According to PET-OMat-S (machine-learned potential), RuFe2Co2Ni (space group I4mm) (remark: doubtful: the cell and its end members may not have kept one structure) has a mixing enthalpy with respect to P4/mmm RuFe2Ni3 and P4/mmm RuFe2Co3 of 10.81 meV per atom.